Calculated properties

1. (101) surface of α-cristobalite SiO2 with 4.9 Q³ silanols per nm², reaction O-H* + AlH3(NEtMe2) → O-AlH2(NEtMe2)* + H2 (first ligand exchange), 1.63 nm² supercell: HSE06-D3(BJ)//r2SCAN+rVV10 with a CCSD(T) cluster correction (remark: not checked against measurements) reactant adsorption energy (negative if bound) -0.91 eV, energy of reaction ΔEr (reactants and products both separated) -2.26 eV, pre-desorption reaction energy E_rxn (vs. separated reactants) -2.35 eV, desorption energy E_des of the gaseous product 0.09 eV